First-principles data

chalcopyrite BeGeN₂
functional: DFT-r2SCAN
total magnetic moment per atom: 0.00 μB/atom

NdNi₄Al (Cmmm)
functional: DFT-r2SCAN
remark: 4f moments left out
total magnetic moment per atom: 0.00 μB/atom

double perovskite Ca₂MgTeO₆
functional: r2SCAN+rVV10
total magnetic moment per atom: 0.00 μB/atom

Y₂SiO₄(CO₃) (P-1)
functional: DFT-r2SCAN
total magnetic moment per atom: 0.00 μB/atom

YRuO₄ (Pc)
functional: DFT-r2SCAN
total magnetic moment per atom: 0.00 μB/atom

aragonite-type strontium carbonate
functional: DFT-HSE06
total magnetic moment per atom: 0.00 μB/atom

FeCoSi (Pnma)
functional: DFT-r2SCAN
total magnetic moment per atom: 1.14 μB/atom

monostrontium ruthenate (SrRuO₃) (Pnma)
functional: DFT-r2SCAN
total magnetic moment per atom: 0.40 μB/atom
observed: saturation moment per atom 0.28 μB (orthorhombic perovskite)

MgNi4O8 (R3m)
functional: r2SCAN+U
total magnetic moment per atom: 0.00 μB/atom

HoCrO₄Br (C2/m)
functional: r2SCAN+rVV10
remark: 4f moments left out
total magnetic moment per atom: 0.00 μB/atom

Ag₈Cd₄Ge₃IrTe₁₂Se₄ (Cm)
functional: r2SCAN+rVV10
total magnetic moment per atom: 0.00 μB/atom

TlNd₃Te₂ (C2/m)
functional: DFT-r2SCAN
remark: 4f moments left out
total magnetic moment per atom: 0.00 μB/atom